Computed values

PBEsol ΔSCF on r²SCAN+rVV10 geometries run on bare (100) face of MgO, surface Mg atom (bonded to 5 O, and to N of the adsorbate; 0.1 Å above the adsorbate-free surface's top heavy atom; one of 3 alike) beside intact adsorbed Hf(NEtMe)4, at a coverage of 0.71/nm² (remark: its lab check passed, but had no case like this; its calibration, in a metal, may not carry over) finished: E_B(Mg 2p3/2) (adsorbate-free surface E_vac = 0, calibrated to one experimental line) = 53.43 eV